{"formula": "hexagonal diamond elemental tin", "xc": "GFN1-xTB (tight binding)", "wavenumber of the lowest-lying optical phonon at the Brillouin zone centre (negative if imaginary) [cm^-1]": 22.30}
{"formula": "H3 Mg1 Tl1", "sg": "No. 221", "case": "+1% biaxial strain in the (110) plane", "xc": "DFT-PBE", "wavenumber of the lowest-lying optical phonon at the Brillouin zone centre (negative if imaginary) [cm^-1]": 65.60, "average high-frequency dielectric constant": 6.940}